Calculated properties

O8SiTiZr2 in I-4m2 by MACE-MPA-0 (machine-learned potential) -> V/N 12 Å^3/atom
(11-20) B3InP2Sb2 surface in R3m, 3.7 Å thick layer by r2SCAN -> mean NN distance 2.070 Å, film thickness t from the outermost nuclear positions 2.671 Å, minimum nearest-neighbour distance 1.861 Å
(001) tetragonal molybdenum(IV) oxide surface, 4.7 Å thick layer by PBEsol -> surface energy per unit area 1.5 J/m²
O8SiTiZn4 in F-43m by HSE06 -> computed band-gap energy 4.5 eV
Ag in R-3m by revPBE -> computed band-gap energy 0.0 eV [experiment: Ag (Fm-3m): band gap 0 eV (a metal, no gap)]
KAuCl4 (potassium chloroaurate) in I4/mcm by PW91 -> computed direct gap E_g,dir 1.273 eV
lead tin selenide Pb5SnSe6 in P2/m, aluminum-on-lead substitution (Al_Pb) (site 3 of 3), 1/10 substitution by PBE -> substitution energy E_sub 0.5 eV
CMoNTa in P3m1 by r2SCAN -> a 2.925 Å, lattice parameter c 17.32 Å
(100) wurtzite-derived magnesium germanium nitride surface, 13.7 Å thick layer by PBEsol+D3(BJ) -> electron affinity χ 3.4 eV
(0001) alpha-quartz silicon(IV) oxide surface, 5.5 Å thick layer by HSE06@PBE -> electron affinity χ 4.2 eV [experiment: SiO2 (amorphous): electron affinity 0.9 eV (298 K)]
TaMo5 in Cmmm, (010) surface, 13.5 Å film by MACE-MPA-0 (machine-learned potential) -> surface energy per unit area 2.9 J/m²
TiNbCu2 intermetallic in P2/m, (001) slab, 8.8 Å thick layer by PW91 -> density of states within about 0.2 eV of the Fermi energy 1.169 states/eV per atom